Computed values

caesium hexafluorobismuthate (CsBiF<sub>6</sub>), film, in (11-20) orientation,, approximately 8 Å thick, with H on the outermost F sites / WC / EA 4.78 eV
germanium(IV) oxide (GeO<sub>2</sub>), film, in (001) orientation,, approximately 7 Å thick, with Sn on the outermost Ge sites / HSE06@PBE / EA 5.21 eV
gallium monoselenide (GaSe), 2D slab / DFT-PBE / EA 4.00 eV
(110) beta-mercury(II) sulfide surface, 10.4-Å-thick slab / DFT-r2SCAN / EA 4.90 eV
MoSe2, neutral Mo-on-Se antisite in a sheet, under -1% of biaxial strain in its plane, 36-atom cell / vdW-DF2 (remark: doubtful) / EA 4.61 eV
(010) orthorhombic potassium palladium oxide K<sub>2</sub>PdO<sub>2</sub> surface in Immm, #71, 10.5-Å-thick slab / DFT-r2SCAN / EA 1.56 eV
(110) tetragonal potassium sodium hydride KNaH<sub>2</sub> surface in P4/mmm, #123, 15.4-Å-thick slab / rSCAN / EA 0.79 eV
(110) half-Heusler HfNiSi surface, 8.1-Å-thick slab / PW91 / EA 3.48 eV
rhombohedral GST-124 (GeSb<sub>2</sub>Te<sub>4</sub>) in R3m, #160, 2D slab, 1-layer-thick film / HSE03 (remark: doubtful) / EA 4.17 eV
AlBN<sub>2</sub>, 2D slab / DFT-PBE / EA 1.96 eV
BPC<sub>2</sub>, film, in (110) orientation,, approximately 11 Å in thickness, {112}-oriented with respect to the parent tetragonal axes / DFT-PBEsol / EA 4.67 eV
(010) monoclinic Sn<sub>2</sub>Sb<sub>2</sub>SeTe<sub>4</sub> surface in Cm, #8, 6.1-Å-thick slab / DFT-r2SCAN / EA 3.69 eV
CdInAlO4 in R3m, (11-20) surface, 8.4 Å film / DFT-PBE / EA 4.68 eV
(110) β-cristobalite silicon(IV) oxide surface in I-42d, #122, 10.6-Å-thick slab / r2SCAN+D4 / EA 4.08 eV; vs experiment: SiO2 (phase not stated): electron affinity = 0.9 eV
(100) tetragonal AuPS<sub>4</sub> surface in I-4, #82, 13.1-Å-thick slab / HSEsol / EA 5.28 eV
Cs2SnI6 in Fm-3m, (111) surface, 7.0 Å film / DFT-r2SCAN / EA 5.09 eV
monoclinic platinum nickel oxide PtNiO<sub>4</sub> in C2/m, #12, 2D slab, number of layers: 2 / vdW-DF-C09 / EA 6.90 eV
(010) orthorhombic In<sub>2</sub>BrI surface in Amm2, #38, 9.3-Å-thick slab / DFT-HSE06 / EA 3.37 eV
(11-20) rosiaite-type calcium metaantimonate surface, 8.0-Å-thick slab / DFT-r2SCAN / EA 5.08 eV
monoclinic Bi<sub>4</sub>S<sub>3</sub>Te<sub>3</sub> in C2/m, #12, 2D slab, 1-layer-thick film / DFT-HSE06 / EA 4.87 eV
(110) rock-salt yttrium(III) nitride surface in Fm-3m, #225, 10.4-Å-thick slab / DFT-PBEsol / EA 2.42 eV
(110) zinc-blende gallium monoarsenide surface in F-43m, #216, 4.0-Å-thick slab / DFT-HSE06 / EA 3.38 eV; vs experiment: electron affinity = 4.07 eV (single crystal, (110) face, photoelectric threshold minus gap)
CdHgZnTe3 in Imm2, (010) surface, 4.6 Å film / HSE06@PBE / EA 3.42 eV
(001) B1 strontium monosulfide surface, 12.0-Å-thick slab / DFT-PBEsol / EA 2.22 eV